Computed values

Compound & Symmetry & Case & Theory & Calculated electronic band gap [eV] \\
\hline
Ca$_2$NI (11$\bar{2}$0) & No. 166 & film thickness 5.6 Å & GGA-PBEsol & 0.64 \\